Q: What does transition-state theory on rev-vdW-DF2//r2SCAN+rVV10 give for the reaction S-H* + MoO2Cl2 → S-MoO2Cl* + HCl (first ligand exchange) on Ge(100)-(2×1) with one SH and one H per dimer, all SH on the same side of the dimer row (slab model with a 1.28 nm² lateral cell) (remark: r2SCAN+rVV10 missed its lab check on barriers)?
A: The log10(k/s⁻¹) from the adsorbed state at 300 °C is 7.4 and the log10(k/s⁻¹) from the adsorbed state at 400 °C is 8.1.